MgCl2(0001) [P-3m1]/InSe(0001) [P6_3/mmc] stack, coincidence cell 2 / r²SCAN+rVV10 / work of separation: 0.174 J m-2 / shortest interatomic distance across the interface: 3.54 Å / interfacial dipole: -0.0517 eV
NdPt2(100) [Fd-3m]/CuAl(001) [C2/m] stack / r²SCAN+rVV10 / work of separation: 3.36 J m-2 / shortest interatomic distance across the interface: 2.42 Å / contact potential: 0.268 eV